DFT results

With HSE06 on r²SCAN geometries, we obtain for an O atom (neighbours Ga at 1.84 Å (which has 4 O), Ga at 1.85 Å (4 O), In at 2.17 Å (3 O); 2.86 Å from the defect) at an O vacancy holding one H (charge 0; as H on metal; the missing O was bonded to 4 In; nearest metals In at 2.2 Å, In at 2.3 Å, In at 2.6 Å, In at 2.7 Å and Ga at 3.6 Å) in amorphous InGaZnO4 of low density (5.53 g/cm³) (remark: not checked against measurements; a learned potential made the glass; this form is never the stable one in HSE06) an isotropic component of the ¹⁷O hyperfine tensor of -112 MHz, a smallest-magnitude principal component of the oxygen-17 hyperfine interaction of -100 MHz, an intermediate-magnitude ¹⁷O A-tensor principal component of -101 MHz and a largest-magnitude principal component of the oxygen-17 hyperfine interaction of -135 MHz.